First-principles data

* AgCu (No. 166): PBEsol enthalpy of formation 0.12 eV/atom
* Mn4FeCoNi2 (No. 47), 1:1 superlattice: rev-vdW-DF2 (remark: doubtful) net spin moment 0.50 Bohr magnetons per atom
* ScWFe (Imma): PBEsol enthalpy of formation -0.09 eV/atom
* InAl2GaAsPSb2 (P1), 2 + 2 superlattice: EV93 hole effective mass (harmonic mean over directions) 0.198 m_e